compound; space group; case; theory; volume per atom [Å^3/atom]
SnGeSeTe; R3m; +2% uniaxial strain along [0001]; DFT (LDA); 26.3
LaYAl2O6; Imm2; -; MACE-MPA-0 (machine-learned potential); 10.8